a-SiO2 (4.1 OH/nm²), HfI4 adsorbed on a full inhibitor layer of trimethoxy(propyl)silane (bound by Si(nPr)(OMe)3 + H* → SiC5H13O2* + CH4O; 2.8 per nm²), less one molecule per cell,, 1.45 nm² cell, gas at 10 Pa / transition-state theory on optB88-vdW//r²SCAN+rVV10 (remark: not checked against measurements; one patch of a glass that a learned potential made; the slab has a lower form; with estimated vibrations) / log10 of the equilibrium fractional coverage by the intact molecule at 250 °C, ignoring reactions -0.3